Br6 I2 Rb3 U1 (space group C2/m, monoclinic) by r2SCAN+U shifted to the HSE06 gap => 589 nm refractive index along an indicatrix axis inclined at 24° to a 0.54, index of refraction for b-polarized light (589 nm) 1.44, refractive index at 589 nm at 25° to the c axis 1.49
tavorite-type V(PO4)F by r2SCAN+U => energy above the ground-state hull 0.0 meV/atom, theoretical density 3.38 g/cm³